Calculated properties

compound; system; theory; remark; result
hydrogen-terminated germanium (110) with one Ge-H bond per top-layer atom; etch step (*Ge)(*GeH)2Ge• + NF3(g) → (*Ge)(*GeH)2GeF + NF2(g) (the dangling bond taking F from NF3), in-plane cell area of 1.36 nm²; RPBE//r2SCAN+rVV10; "r2SCAN+rVV10 missed its lab check on barriers; semilocal DFT tends to lower or remove radicals' barriers"; "activation barrier (from the adsorbed state) 0.14 eV; transition-state energy (relative to the separated reactants) 0.22 eV; reverse barrier (from the adsorbed products) 2.23 eV; overall barrier (largest rise from any state to a later one, desorption included) 0.22 eV"
clean TiN(100) surface; ordered monolayer of the sulfonic acid C18H38O3S (R-SO3H → RSO3* + ½ H2, R = octadecyl), Γ = 3.74 molecules nm⁻², 1/cell; r2SCAN+rVV10 on rev-vdW-DF2 geometries; "this kind of calculation missed its lab check; such changes were mostly too negative"; change in work function on coating 1.22 eV